DFT results

CdAu2O4 (I41/a) by r2SCAN → K_0 123 GPa
cubic Li2Ir2Zn3Ga (Pn-3m, No. 224) by r2SCAN → K_0 136 GPa
trigonal HfTi2C2 (P-3m1, No. 164) by r2SCAN → K_0 159 GPa
tetragonal K3AgSn3Se8 (P4/nbm, No. 125) by r²SCAN+rVV10 → K_0 22 GPa
TlGaTe2 (I4/mcm) by r²SCAN+rVV10 → K_0 29 GPa
Pd3Ga7 (Im-3m) by r2SCAN → K_0 108 GPa
Sc2Se3 (R-3m) by r²SCAN+rVV10 → K_0 37 GPa
triclinic MoGa6Al7Sb6As7O (P1, No. 1) by r²SCAN+rVV10 → K_0 59 GPa
rhombohedral potassium tetrabromogallate (R3c, No. 161) by r²SCAN+rVV10 → K_0 11 GPa
monoclinic AgAuSe (C2/m, No. 12) by r2SCAN → K_0 44 GPa
rhombohedral Sr3Cd2P2Se2 (R-3m, No. 166) by r2SCAN → K_0 52 GPa
orthorhombic Y6Ge4SiTe (Cmcm, No. 63) by r2SCAN → K_0 76 GPa
cubic HfZrRu2 (Fm-3m, No. 225) by r2SCAN → K_0 201 GPa
Cu12Ni2SiTe12 (P1) by PBEsol → K_0 35 GPa
trigonal Ba6OSe2F6 (P-31m, No. 162) by r2SCAN → K_0 47 GPa
Sc3CSb (Pm-3m) by r²SCAN+rVV10 → K_0 109 GPa
rhombohedral NaLiTlMgSbSe4 (R3m, No. 160) by r²SCAN+rVV10 → K_0 39 GPa
BaPt5Si (P4/mmm) by r2SCAN → K_0 143 GPa
ZnThN2 (Pnma) by r2SCAN → K_0 169 GPa
orthorhombic Mo2TcGe3Si3 (Pnma, No. 62) by r2SCAN → K_0 190 GPa
rhombohedral KCuRh2Se4 (R3m, No. 160) by r²SCAN+rVV10 → K_0 77 GPa
sigma-nickel pyrophosphate by r²SCAN+U → K_0 137 GPa
tetragonal Ag2NiFeSe4 (I-4, No. 82) by r²SCAN+rVV10 → K_0 61 GPa
V4Se3S (P-6m2) by r2SCAN → K_0 89 GPa
CsTi18Ga6C9O6 (P-31m) by r2SCAN → K_0 107 GPa
La3Bi5O8I4Cl4 (Pmm2) by r²SCAN+rVV10 → K_0 44 GPa
monoclinic Rh2Ir2Si3As (P21/c, No. 14) by r2SCAN → K_0 207 GPa
tetragonal RbLiZnS2 (I-4m2, No. 119) by r²SCAN+rVV10 → K_0 36 GPa
tetragonal WSiO5 (P4/n, No. 85) by r2SCAN → K_0 51 GPa
monoclinic ThOs2P2 (C2/c, No. 15) by r2SCAN → K_0 192 GPa
monoclinic KPb5LuO12 (C2/m, No. 12) by r²SCAN+rVV10 → K_0 66 GPa
orthorhombic calcium oxalate (Pmna, No. 53) by r2SCAN → K_0 52 GPa